r2SCAN+rVV10 gives La<sub>8</sub>AsTe<sub>4</sub>S<sub>3</sub> (R-3m, No. 166) a mean energy of the filled sulfur 3p states measured from the Fermi level of -4.70 eV. DFT-r2SCAN predicts that Lu<sub>2</sub>Cr<sub>2</sub>C<sub>3</sub> (C2/m, No. 12) has a mean energy of the filled carbon 2p states measured from the Fermi level of -3.77 eV. r2SCAN+rVV10 gives Y<sub>6</sub>SnTe<sub>2</sub>Se<sub>3</sub> (C2/m, No. 12) a mean energy of the filled tellurium 5s states measured from the Fermi level of -12.68 eV, a 5p orbital population per Te atom (occupied states) of 4.5, a mean energy of the filled tellurium 5p states measured from the Fermi level of -4.27 eV, a 4p orbital population per Se atom (occupied states) of 4.6 and a mean energy of the filled selenium 4p states measured from the Fermi level of -5.19 eV. r2SCAN+rVV10 predicts that GeTeSe (Pmm2, No. 25) has a mean energy of the filled tellurium 5p states measured from the Fermi level of -3.15 eV, a 4p orbital population per Se atom (occupied states) of 4.4 and a mean energy of the filled selenium 4p states measured from the Fermi level of -3.48 eV. r2SCAN+rVV10 predicts that Ba<sub>2</sub>SiAsP (Pmmn, No. 59) has a mean energy of the filled arsenic 4p states measured from the Fermi level of -2.27 eV, a 3p orbital population per P atom (occupied states) of 4.2 and a mean energy of the filled phosphorus 3p states measured from the Fermi level of -3.14 eV. DFT-r2SCAN predicts that La<sub>4</sub>In<sub>2</sub>C (I4<sub>1</sub>/amd, No. 141) has a mean energy of the filled indium 5p states measured from the Fermi level of -1.42 eV, a 2p orbital population per C atom (occupied states) of 3.0 and a mean energy of the filled carbon 2p states measured from the Fermi level of -1.98 eV. r2SCAN+rVV10 gives CaLa<sub>2</sub>Bi<sub>3</sub> (Immm, No. 71) a mean energy of the filled bismuth 6p states measured from the Fermi level of -1.15 eV. r2SCAN+rVV10 gives La3BiSb2 (Immm) a mean energy of the filled bismuth 6p states measured from the Fermi level of -1.56 eV, a 5s orbital population per Sb atom (occupied states) of 1.5, a mean energy of the filled antimony 5s states measured from the Fermi level of -8.50 eV, a 5p orbital population per Sb atom (occupied states) of 3.8 and a mean energy of the filled antimony 5p states measured from the Fermi level of -1.69 eV. DFT-r2SCAN predicts that LaCu<sub>2</sub>As<sub>2</sub> (P4/nmm, No. 129) has a mean energy of the filled arsenic 4s states measured from the Fermi level of -11.78 eV, a 4p orbital population per As atom (occupied states) of 3.9 and a mean energy of the filled arsenic 4p states measured from the Fermi level of -4.08 eV. DFT-r2SCAN predicts that HfTiAsP (P-6m2, No. 187) has a mean energy of the filled arsenic 4p states measured from the Fermi level of -3.46 eV, a 3p orbital population per P atom (occupied states) of 3.8 and a mean energy of the filled phosphorus 3p states measured from the Fermi level of -4.34 eV. DFT-r2SCAN predicts that Y<sub>4</sub>SnCBi (Cmcm, No. 63) has a mean energy of the filled carbon 2p states measured from the Fermi level of -2.76 eV, a 6s orbital population per Bi atom (occupied states) of 1.6, a mean energy of the filled bismuth 6s states measured from the Fermi level of -11.65 eV, a 6p orbital population per Bi atom (occupied states) of 3.9 and a mean energy of the filled bismuth 6p states measured from the Fermi level of -3.21 eV. r2SCAN+rVV10 gives AlCr<sub>3</sub>VTe<sub>8</sub> (R3m, No. 160) a mean energy of the filled tellurium 5s states measured from the Fermi level of -11.35 eV, a 5p orbital population per Te atom (occupied states) of 4.4 and a mean energy of the filled tellurium 5p states measured from the Fermi level of -2.93 eV. DFT-r2SCAN gives TiTaSi<sub>2</sub>As<sub>2</sub> (P4mm, No. 99) a mean energy of the filled arsenic 4s states measured from the Fermi level of -11.10 eV, a 4p orbital population per As atom (occupied states) of 3.5 and a mean energy of the filled arsenic 4p states measured from the Fermi level of -3.41 eV. r2SCAN+rVV10 predicts that CmAs (Fm-3m, No. 225) has a mean energy of the filled arsenic 4p states measured from the Fermi level of -2.36 eV. DFT-r2SCAN gives YHfNi<sub>2</sub>As<sub>2</sub> (P6<sub>3</sub>/mmc, No. 194) a mean energy of the filled arsenic 4s states measured from the Fermi level of -11.99 eV, a 4p orbital population per As atom (occupied states) of 3.9 and a mean energy of the filled arsenic 4p states measured from the Fermi level of -4.06 eV. DFT-r2SCAN predicts that LaCuP<sub>2</sub> (Fmm2, No. 42) has a mean energy of the filled phosphorus 3p states measured from the Fermi level of -3.25 eV. r2SCAN+rVV10 gives Y4As3Te (Pmmm) a mean energy of the filled tellurium 5s states measured from the Fermi level of -12.75 eV, a 5p orbital population per Te atom (occupied states) of 4.5 and a mean energy of the filled tellurium 5p states measured from the Fermi level of -4.39 eV. r2SCAN+rVV10 predicts that Hg2SnGeAs4 (I-4) has a mean energy of the filled germanium 4s states measured from the Fermi level of -9.83 eV, a 4p orbital population per Ge atom (occupied states) of 2.4, a 4s orbital population per As atom (occupied states) of 1.7, a mean energy of the filled arsenic 4s states measured from the Fermi level of -11.14 eV, a 4p orbital population per As atom (occupied states) of 3.9 and a mean energy of the filled arsenic 4p states measured from the Fermi level of -3.17 eV. r2SCAN+rVV10 predicts that La2SnBi (Cmcm) has a mean energy of the filled tin 5p states measured from the Fermi level of -1.92 eV, a 6s orbital population per Bi atom (occupied states) of 1.6, a mean energy of the filled bismuth 6s states measured from the Fermi level of -10.44 eV, a 6p orbital population per Bi atom (occupied states) of 3.6 and a mean energy of the filled bismuth 6p states measured from the Fermi level of -1.94 eV. r2SCAN+rVV10 gives CsUZrTe<sub>5</sub> (Pmma, No. 51) a mean energy of the filled zirconium 4d states measured from the Fermi level of -2.54 eV, a 5s orbital population per Te atom (occupied states) of 1.8, a mean energy of the filled tellurium 5s states measured from the Fermi level of -10.82 eV, a 5p orbital population per Te atom (occupied states) of 4.4 and a mean energy of the filled tellurium 5p states measured from the Fermi level of -2.35 eV. DFT-r2SCAN gives Zr<sub>3</sub>TiC<sub>2</sub>Sb<sub>2</sub> (P3m1, No. 156) a mean energy of the filled antimony 5s states measured from the Fermi level of -9.90 eV, a 5p orbital population per Sb atom (occupied states) of 3.5 and a mean energy of the filled antimony 5p states measured from the Fermi level of -3.42 eV. r2SCAN+rVV10 predicts that Bi<sub>3</sub>TeSe<sub>3</sub> (P2<sub>1</sub>/m, No. 11) has a mean energy of the filled tellurium 5p states measured from the Fermi level of -3.45 eV, a 4p orbital population per Se atom (occupied states) of 4.5 and a mean energy of the filled selenium 4p states measured from the Fermi level of -3.17 eV. r2SCAN+rVV10 gives Y<sub>4</sub>BiSbSe<sub>2</sub> (P2/m, No. 10) a mean energy of the filled antimony 5s states measured from the Fermi level of -9.92 eV, a 5p orbital population per Sb atom (occupied states) of 3.9, a mean energy of the filled antimony 5p states measured from the Fermi level of -2.98 eV, a 4p orbital population per Se atom (occupied states) of 4.6 and a mean energy of the filled selenium 4p states measured from the Fermi level of -5.09 eV. DFT-r2SCAN gives LaNi<sub>6</sub>As<sub>4</sub> (P-6m2, No. 187) a mean energy of the filled arsenic 4s states measured from the Fermi level of -12.22 eV, a 4p orbital population per As atom (occupied states) of 3.7 and a mean energy of the filled arsenic 4p states measured from the Fermi level of -4.82 eV.